Computed values

We ran DFT-PBEsol on intermetallic YFeTl5 (I4/mmm) and found that its net spin moment is 0.00 μB per atom.
When intermetallic MoCoPt2 (Pmm2) (spins up-up-down-down) is calculated with AM05, the calculated VBM–CBM gap is 0.00 eV.
When intermetallic MnFe2Pt (I-4m2) (on the lattice of MoFe2Pt) is calculated with DFT-HSE06, the calculated VBM–CBM gap is 0.00 eV.
When intermetallic Co2In3 (P-3m1) is calculated with DFT-r2SCAN, the DOS within ~0.2 eV of E_F is 0.580 states/eV per atom, the spin polarisation in the vicinity of the Fermi level is -51.89 % and the maximum site-projected spin moment is 1.208 μB.